(101)-oriented α-cristobalite SiO₂ with 4.9 × 10¹⁴ surface NH₂ groups/cm², C atom (in C9H24HfN3; bonded to 3 H and C; one of 3 alike) of the adsorbed product of the step N-H* + Hf(NEtMe)4 → N-Hf(NEtMe)3* + HNEtMe, adsorbate coverage of 0.61 per nm²
functional: r²SCAN ΔSCF on r²SCAN+rVV10 geometries
remark: not checked against measurements; one of several forms of this termination; the surface is metastable, as it has a lower form; the product may have lower forms
C 1s core-level shift (CLS) relative to the C atom with 3 H and one C as nearest neighbors in the free Hf(NEtMe)4 molecule: -1.11 eV
initial-state part of the C 1s shift (relative to C bonded to 3 H and C in gaseous Hf(NEtMe)4): -0.41 eV
final-state (screening) part of the C 1s shift (relative to C bonded to 3 H and C in gaseous Hf(NEtMe)4): -0.70 eV

clean Ru(0001), C atom (in CH3; bonded to 3 H, and to 3 Ru of the surface) of reacted Pt(MeCp)Me3 (split into C2H6Pt (on Ru), C6H7 (on Ru) and CH3 (on Ru)), adsorbate coverage of 0.99 per nm²
functional: RPBE ΔSCF on r²SCAN+rVV10 geometries
remark: not checked against measurements; other products may be lower
C 1s binding energy plus the adsorbate-free surface's work function, minus the 1s binding energy of C bonded to 3 H and Pt in gas-phase Pt(MeCp)Me3: -0.16 eV